SnCdSeTe [Pm] / r2SCAN+rVV10 / mean distance from the Cd site to its 3 nearest neighbours 2.902 Å
SnCdSSe [Pm] / rev-vdW-DF2 / mean distance from the Cd site to its 3 nearest neighbours 2.744 Å
CdZnPBr [Cm] / PBE / mean distance from the Cd site to its 3 nearest neighbours 2.852 Å